Simulation summary

1. Zn2PBr in R3m, sheet, 1 layer: PBE+D3(BJ) (remark: doubtful) CBM depth below vacuum 3.7 eV
2. orthorhombic ordered Sn₀.₅Si₀.₅O₂ in No. 31, (100) surface plane, thickness t = 6.0 Å: PBE (remark: doubtful: the cells may differ in a second way, such as a distortion that only some of them made, so their differences needn't come from the stated change) CBM depth below vacuum 6.2 eV
3. BiSbTe3 in P21/m, sheet, 2 layers: HSE06@PBE CBM depth below vacuum 4.2 eV
4. rhombohedral BaYbPBr in No. 160, (112̄0) surface plane, thickness t = 6.7 Å: PBE (remark: 4f levels left out) CBM depth below vacuum 2.4 eV